crystal	symmetry	system	method	DOS within ~0.4 eV of E_F [states/eV per atom]
A15 Nb3Ir	-	-	r²SCAN+rVV10+SOC	0.663
Sr3Cu3Zn8	Immm	Al substituting for Zn (4-fold site), 12.5% Al	DFT (PBEsol)	0.437